DFT results

clean Si(100)-p(2×2) asymmetric-dimer surface after addition of 10.2 Cl/nm², one impact of a neutral 15 eV Ar atom, normal incidence at 0 K, aimed 0.1 Å off the highest Si, the path missing an Cl 1.0 Å above the top by 1.85 Å and a top-level Si by 0.10 Å
functional: r²SCAN molecular dynamics
remark: not checked against measurements; one trajectory, not a mean
rotational and vibrational kinetic energy of the SiCl3 ejected from the front (as it comes clear): 0.57 eV